{"formula": "SrBaGe", "sg": "Pnma, orthorhombic", "xc": "r²SCAN", "formation energy [eV per atom]": -0.67}
{"formula": "Zr3TiBe2B6", "sg": "P6/mmm", "xc": "r²SCAN", "magnetic moment [μB per atom]": 0.00}
{"formula": "silicon(IV) sulfide", "sg": "P42/nmc, tetragonal", "case": "bands: hse06, direction: fastest, kelvin: 300, field: 100, length: 50", "xc": "ensemble Monte Carlo (on r²SCAN's valleys corrected by HSE06)", "peak electron drift velocity [10⁷ cm/s]": 1.84, "applied field needed to bring electrons to 90% of their highest drift velocity [kV/cm]": 140, "field strength at which the electron drift velocity vd peaks [kV/cm]": 200, "electron velocity roll-off from the peak field Ep to 2E_p [%]": 20, "electron drift velocity vd at E = 100 kV/cm [10⁷ cm/s]": 1.41, "average electron energy at 100 kV/cm [eV]": 0.081}
{"formula": "MgLa2SiO6", "sg": "R-3, rhombohedral", "xc": "r²SCAN", "ion-clamped dielectric constant (r²SCAN)": 4.36}